Computed values

r²SCAN run on V2Re2RuSi (Cmmm) finished: magnetization M = 0.00 μB per atom